Calculations on α-alumina with diffusion Monte Carlo on cohesion (with LDA's fixed nodes, against r2SCAN) yield a DMC correction to E_coh of 0.01 eV/atom.